DFT results

We ran DFT (r2SCAN) on CaMg2Bi2 (P-3m1) (remark: without LO-TO splitting) and found that its highest phonon wavenumber at q = 0 (without LO–TO splitting) is 240 cm^-1.
We ran DFT (PBEsol) on WCr2Si6 (C222) (+1% biaxial strain in the (001) plane) and found that its longest W bond length in the first coordination shell is 2.605 angstrom and its perpendicular strain ε⊥ along the (001) normal is -0.536 %.
When AlB3N4 (P-6m2) is calculated with PBE+D3(BJ), the volume is 11 Å³ per atom.
When Li2PbSn (P4/mmm) ([110] axis strained by +3%, remaining dimensions unchanged) is calculated with DFT (PBEsol) (remark: doubtful: the k-mesh, or the interpolation on it, may be too coarse), the density of states N(E) averaged over approximately EF ± 0.2 eV is 0.398 states/eV per atom and the average Fermi velocity is 9.869 10⁵ m/s.